compound; space group; system; functional; result; experiment
HfGeAs2; Cmcm; no spin; r2SCAN+rVV10; "calculated density 8.44 g/cc; cohesive energy per atom 4.83 eV/atom; total density of states (TDOS) at E_F 0.243 per eV per atom"; -
Ni₅O₅·H₂O; P-1, triclinic; -; r2SCAN+U+rVV10; "calculated density 5.85 g/cc; energy relative to competing phases 47 meV per atom"; -
RbAgSnBi₂; P-3m1, trigonal; -; r²SCAN; "calculated density 6.84 g/cc; energy relative to competing phases 23 meV per atom; total density of states (TDOS) at E_F 0.16 per eV per atom"; -
FeB-type TiSi; Pnma; -; r²SCAN; "calculated density 4.28 g/cc; cohesive energy per atom 5.47 eV/atom; total density of states (TDOS) at E_F 0.244 per eV per atom"; density 4.24 g/cm³ (orthorhombic)
Cr₃Mo₂O₁₂; Cm, monoclinic; -; r2SCAN+U; "calculated density 4.85 g/cc; energy relative to competing phases 154 meV per atom"; -
CuIr₂O₆; P4₂/mnm, tetragonal; -; r2SCAN+U+rVV10; "calculated density 9.75 g/cc; energy relative to competing phases -22 meV per atom; total density of states (TDOS) at E_F 0.35 per eV per atom"; -
calcium metaborate; P2₁/c, monoclinic; -; r²SCAN; "calculated density 3.33 g/cc; energy relative to competing phases 33 meV per atom; cohesive energy per atom 6.56 eV/atom"; CaB2O4 (calciborite, Pccn): density 2.885 g/cm³ (X-ray density)
Sc₂ZrRu; Fm-3m, cubic; -; r²SCAN; "calculated density 6.06 g/cc; cohesive energy per atom 5.03 eV/atom; total density of states (TDOS) at E_F 1.384 per eV per atom"; -
Ba₂O(O₂); C2/m, monoclinic; -; r²SCAN; "calculated density 5.78 g/cc; energy relative to competing phases 2 meV per atom; cohesive energy per atom 4.87 eV/atom"; -
ordered Sr₀.₄Ca₀.₆O; C2/m, monoclinic; -; r²SCAN; "calculated density 4.12 g/cc; energy relative to competing phases 29 meV per atom; cohesive energy per atom 5.50 eV/atom"; -
Cu₂Ru₂O₅; P1, triclinic; -; r²SCAN; "calculated density 6.89 g/cc; energy relative to competing phases 54 meV per atom; cohesive energy per atom 4.76 eV/atom; total density of states (TDOS) at E_F 0.28 per eV per atom"; -
MnInO₂(BO₃); P2₁/c, monoclinic; -; r2SCAN+U; "calculated density 5.42 g/cc; energy relative to competing phases 22 meV per atom"; -